N3 Nb1 Ta5 [Cm] was studied in r²SCAN, where its formation energy equals -1.0 eV per atom. Within PBEsol, HfSnGeSiO8 [P-1] is found to have a hole mass (harmonic mean over directions) of 1.550 m_e and an energy of mixing from Sn2GeSiO8 and Hf2GeSiO8 in the C2/m structure of 10.74 meV/atom.